Calculated properties

cubic TiCoNiZn [F4̄3m, no. 216]
functional: DFT-LDA
formation energy: -0.41 eV/atom

orthorhombic Hf₂Ag [Cmmm, no. 65]
functional: DFT (PBEsol)
density of states within about 0.2 eV of the Fermi level: 1.228 states/eV per atom
shear modulus (Hill average): 34.03 GPa
Young's modulus (Hill average): 93.25 GPa
Poisson's ratio (Hill average): 0.370
longitudinal speed of sound in a polycrystal: 3.543 km/s
transverse speed of sound in a polycrystal: 1.609 km/s

rocksalt SnSb [Fm3̄m, no. 225]
functional: r2SCAN meta-GGA
bulk modulus: 58 GPa

Heusler TaCo₂Al, +2% (110) biaxial strain
functional: DFT (PBEsol)
density: 10.35 g/cm³
mean distance to the nearest neighbour: 2.538 Å
shortest distance from Co to its first shell of neighbours: 2.536 Å
longest distance from Co to its first shell of neighbours: 2.606 Å
strain normal to the (110) plane: -1.489 %

Nb2Co5NiAl4 [I4/mmm]
functional: PET-OMat-S (machine-learned potential)
elastic constant C44: 113.6 GPa
Poisson's ratio (Hill average): 0.289
longitudinal speed of sound in a polycrystal: 6.452 km/s
transverse speed of sound in a polycrystal: 3.512 km/s
elastic Debye temperature: 502.1 K

monoclinic Pt₂Ni₃B₂ [C2/m, no. 12], external pressure of 4.5 GPa
functional: LDA (VWN)
density of states within about 0.2 eV of the Fermi level: 0.479 states/eV per atom

orthorhombic Ge₃Se₂S [Amm2, no. 38], -0.8% (001) biaxial strain
functional: r2SCAN+rVV10
volume: 22.8 Å³/atom

cubic Ge₃P₄ [P4̄3m, no. 215]
functional: DFT (PBEsol)
longitudinal speed of sound in a polycrystal: 5.355 km/s
transverse speed of sound in a polycrystal: 3.248 km/s
elastic Debye temperature: 395.7 K

monoclinic V₂Ta₂Mo₃ [C2/m, no. 12]
functional: SCAN+rVV10
remark: doubtful: the cell isn't fully relaxed
density of states within about 0.2 eV of the Fermi level: 0.718 states/eV per atom

orthorhombic GeAs₂S₂Te₂ [Pmm2, no. 25], external pressure of 0.5 GPa
functional: DFT-LDA
remark: doubtful
density of states within about 0.4 eV of the Fermi level: 0.344 states/eV per atom

monoclinic FrAg₂CuTe₂ [C2/m, no. 12], using the FrAg₂CuSe₂ cell parameters
functional: HSE06 hybrid DFT
calculated band gap: 2.52 eV

orthorhombic Ni₅Al₆ [Immm, no. 71], +2% (001) biaxial strain
functional: SCAN
density of states within about 0.4 eV of the Fermi level: 0.389 states/eV per atom